According to DFT-LDA, the (110) surface of chalcopyrite ZnGeP2 (I-42d) (7.8 Å film) has an ionization potential of 5.5 eV. At the r²SCAN+D3(BJ) level, a two-dimensional structure of Hf2S3Se3 (Pm, no. 6) (3 layers) (remark: doubtful) shows an ionization potential of 6.0 eV. At the GGA-PBE level, the (010) surface of Cd3SSe2 (Imm2) (12.7 Å film) shows an ionization potential of 5.8 eV. At the GGA-PBEsol level, the AgHf2N3 (11-20) surface (R-3m, no. 166) (8.2 Å film) shows an ionization potential of 4.3 eV. At the PBE+D3(BJ) level, a sheet of Bi4Sb2Te9 (C2/m) (2 layers) shows an ionization potential of 4.9 eV. According to r²SCAN, the AlAs5In4 (100) surface (I-4m2, no. 119) (4.3 Å film) has an ionization potential of 5.3 eV. At the GGA-PBEsol level, a film with its surfaces parallel to the (110) planes of AsGa (about 10 Å thick) shows an ionization potential of 5.0 eV. According to HSE06@PBE, a film with its surfaces parallel to the (110) planes of ClLi (about 7 Å thick) has an ionization potential of 7.8 eV. At the PBE+D4 level, a two-dimensional structure of In6S3Se2Te (Cm, no. 8) (2 layers) (remark: doubtful) shows an ionization potential of 6.0 eV. At the r²SCAN level, the AgF2H (10-10) surface (R-3m, no. 166) (6.7 Å film) shows an ionization potential of 6.5 eV. At the PBE0@PBE level, a sheet of 2H-WTe2 (P63/mmc) (1 layer) shows an ionization potential of 5.2 eV. At the HSEsol level, the (110) surface of BSb (F-43m) (9.3 Å film) shows an ionization potential of 5.2 eV. At the GGA-PBEsol level, the t-HfO2 (100) surface (7.2 Å film) shows an ionization potential of 6.0 eV. According to GGA-PBEsol, the NNaSn (11-20) surface (P6_3mc, no. 186) (6.6 Å film) has an ionization potential of 3.4 eV. At the r²SCAN level, the (100) surface of Pd2TeSe3 (P21) (6.1 Å film) shows an ionization potential of 5.3 eV. According to HSEsol, the (110) surface of InN (F-43m) (3.6 Å film) has an ionization potential of 6.1 eV. At the DFT-LDA level, the N2SiZn (11-20) surface (P3m1, no. 156) (7.6 Å film) shows an ionization potential of 5.3 eV. Experimentally, AgCl (Fm-3m) has an ionisation energy of 6 eV (photoemission threshold). According to GGA-PBEsol, the (001) surface of rock-salt AgCl (Fm-3m) (8.4 Å film) has an ionization potential of 5.6 eV. According to MS2, a two-dimensional structure of 1T-PtSe2 (1 layer) has an ionization potential of 5.8 eV. According to HSE06@PBE, a two-dimensional structure of AgI4In (P2/m, no. 10) (2 layers) has an ionization potential of 6.3 eV. At the r²SCAN level, a film with its surfaces parallel to the (110) planes of MgO (about 10 Å thick, with Zn for the outermost Mg) shows an ionization potential of 5.8 eV. At the r²SCAN level, the (11-20) surface of ScAlO3 (R-3) (5.0 Å film) shows an ionization potential of 6.4 eV. At the PBE+U level, the (100) surface of Zn2SeS (Pmn21) (5.8 Å film) shows an ionization potential of 6.2 eV. In experiments on TiO2 (anatase, I41/amd), the ionisation energy is 7.3 eV (valence band maximum relative to vacuum). According to HSE, the (100) surface of O2Ti(B) (C2/m, no. 12) (11.8 Å film) has an ionization potential of 8.6 eV.